PBEsol predicts that a palladium-on-aluminum substitution (PdAl) in wurtzite AlN (charge-neutral, N↑ − N↓ = 3) has a d_Pd–N (3 nearest N) of 2.07 Å, a Pd–N stretching force constant for the 3 nearest N neighbors of 6.9 eV/Å², a 4th shortest Pd–N interatomic distance of 2.09 Å and a bond-stretching force constant k between Pd and its 4th closest N atom of 6.1 eV/Å².